First-principles data

PET-MAD-S 1.6 (machine-learned potential) predicts that BGa₂P₃ in P3m1 has a Voigt–Reuss–Hill shear modulus of 67.65 GPa, a Young's modulus (Voigt–Reuss–Hill average) of 165.7 GPa, an elastic tensor component C11 of 188.5 GPa, an elastic tensor component C12 of 54.69 GPa, an elastic tensor component C13 of 44.82 GPa and an elastic tensor component C33 of 238.8 GPa.
PBEsol predicts that sphalerite TeZn (-1% biaxial strain in the (110) plane) (remark: doubtful) has a strain perpendicular to the (110) plane of 0.902 %.
PBEsol gives alpha-Ta (at 1.5 GPa) a λep of 0.934 and an electron mean free path (EMFP) at 300 K of 3.785 nm. Measurements on Ta (Im-3m) at ambient pressure find an electron–phonon coupling constant of 0.69 (empirical, from tunnelling, Tc and specific heat).
PET-OMAD-S (machine-learned potential) predicts that nickeline (AsNi) in P6₃/mmc (at 2 GPa) (remark: without LO-TO splitting) has a maximum zone-center phonon frequency (no LO-TO splitting) of 305 1/cm.
PBEsol gives rock-salt PbTe a unit-cell edge length a of 6.435 angstrom, a theoretical density of 8.346 g/cm3, a mean nearest-neighbour distance of 3.217 angstrom and a mean Pb–neighbor distance (6 nearest neighbors) of 3.217 angstrom. Experiment gives it a = 6.46 Å (single crystal, 300 K) and a density of 8.16 g/cm³ (300 K).
PBE gives GeNbTa in P3m1 a DOS near EF (about ±0.2 eV) of 0.521 states/eV per atom and an average vF of 4.377 10⁵ m/s.
PBEsol gives Cd₂HgS₃ in P3m1 a heat of formation of -0.47 eV per atom.
PBE predicts that HfP₂ in P6/mmm (remark: without LO-TO splitting) has a maximum zone-center phonon frequency (no LO-TO splitting) of 271 1/cm.